Formula & Space group & Case & Functional & Elastic strain energy [meV/atom] & Tangential stress [GPa] \\
\hline
monoclinic GeSi$_{2}$N$_{4}$ & Pm, monoclinic & +2.25% shear strain between [001] and [010] & PBEsol & 1.479 & 1.892 \\